Simulation summary

Formula, Space group, System, Theory, Average distance between the defect Si atom and 4 neighboring O atoms [Å]
hexagonal La₂O₃, P3̄m1, "zirconium–silicon defect pair (Zr_{La}–Si_{La}), net charge +2, C1 with pseudo-Cs symmetry", RPBE at r²SCAN's lattice, 1.672
cubic Y₂O₃, Ia3̄, "silicon–calcium defect pair (Si_{Y}–Ca_{Y}), charge state +1, C1 symmetry", RPBE at r²SCAN's lattice, 1.694